First-principles data

Within r2SCAN with HSE06's shift, non-crystalline Si$_{27}$B$_{15}$N$_{47}$H$_{11}$ (1.827 g/cm3) (remark: a learned potential made the glass; this method failed a lab check: refractive index) is found to have a refractive index n at λ = 633 nm of 1.773.
amorphous H44C29Si17O10 at 2.284 g/cm³ was studied in r2SCAN with HSE06's shift (remark: a learned potential made the glass; this method failed a lab check: refractive index), where its refractive index n at λ = 633 nm equals 2.006.
Within r2SCAN with HSE06's shift, amorphous C92Si8 at 3.226 g/cm³ (remark: a learned potential made the glass; this method failed a lab check: refractive index) is found to have a refractive index n at λ = 633 nm of 2.628.
amorphous Zn80Sn20 oxide was studied in r2SCAN with HSE06's shift (remark: a learned potential made the glass), where its refractive index n at λ = 633 nm equals 2.076.
Within r2SCAN with HSE06's shift, non-crystalline Si$_{30}$N$_{25}$O$_{10}$H$_{35}$ (2.206 g/cm3) (remark: a learned potential made the glass; this method failed a lab check: refractive index) is found to have a refractive index n at λ = 633 nm of 1.838.
non-crystalline 85.2ZnO·9.3In$_{2}$O$_{3}$·5.5SiO$_{2}$ was studied in r2SCAN with HSE06's shift (remark: a learned potential made the glass), where its refractive index n at λ = 633 nm equals 2.058.
amorphous H41B30C15N14 at 1.856 g/cm³ was studied in r2SCAN with HSE06's shift (remark: a learned potential made the glass; this method failed a lab check: refractive index), where its refractive index n at λ = 633 nm equals 2.114.
Within r2SCAN with HSE06's shift, non-crystalline 66ZnO-30.9GeO$_{2}$-3.1In$_{2}$O$_{3}$ (mol%) (remark: a learned potential made the glass) is found to have a refractive index n at λ = 633 nm of 1.962.
non-crystalline B$_{47}$N$_{47}$H$_{6}$ (2.280 g/cm3) was studied in r2SCAN with HSE06's shift (remark: a learned potential made the glass; this method failed a lab check: refractive index), where its refractive index n at λ = 633 nm equals 2.036.
amorphous H46C19N18Si17 at 2.296 g/cm³ was studied in r2SCAN with HSE06's shift (remark: a learned potential made the glass; this method failed a lab check: refractive index), where its refractive index n at λ = 633 nm equals 1.953.
non-crystalline 59.5ZnO-32.4SiO$_{2}$-8.1Ga$_{2}$O$_{3}$ (mol%) was studied in r2SCAN with HSE06's shift (remark: a learned potential made the glass), where its refractive index n at λ = 633 nm equals 1.763.
Within r2SCAN with HSE06's shift, non-crystalline 81SnO$_{2}$·19In$_{2}$O$_{3}$ (remark: a learned potential made the glass) is found to have a refractive index n at λ = 633 nm of 2.096.
non-crystalline 71ZnO·29MgO was studied in r2SCAN with HSE06's shift (remark: a learned potential made the glass), where its refractive index n at λ = 633 nm equals 1.958.
Within r2SCAN with HSE06's shift, non-crystalline Al$_{0.53}$B$_{0.39}$La$_{0.08}$O$_{0.673}$N$_{0.551}$ (remark: a learned potential made the glass) is found to have a refractive index n at λ = 633 nm of 1.870.
Within r2SCAN with HSE06's shift, amorphous Zn74W20Ga6 oxide (remark: a learned potential made the glass) is found to have a refractive index n at λ = 633 nm of 1.950.
non-crystalline 80.2ZnO·12Ga$_{2}$O$_{3}$·7.8In$_{2}$O$_{3}$ was studied in r2SCAN with HSE06's shift (remark: a learned potential made the glass), where its refractive index n at λ = 633 nm equals 2.044.
amorphous Zn79W16Hf5 oxide was studied in r2SCAN with HSE06's shift (remark: a learned potential made the glass), where its refractive index n at λ = 633 nm equals 2.062.